Simulation summary

r²SCAN run on half-Heusler MnNiAs finished: energy of formation = -0.41 eV/atom